| compound | space group | system | method | oxygen-17 quadrupole coupling constant (QCC) [MHz] | Voronoi spin population of the atom [electrons] |
|---|---|---|---|---|---|
| alpha-quartz SiO2 | P3221 | S on O's site next to interstitial Na, charge 0, spin 1/2, about C1 symmetry, nucleus: O with 2 Si at 1.59 to 1.70 Å and 1 Na at 2.17 Å, 1.7 Å from the atom with the most spin | r²SCAN on HSE06 geometries | -5.57 | 0.017 |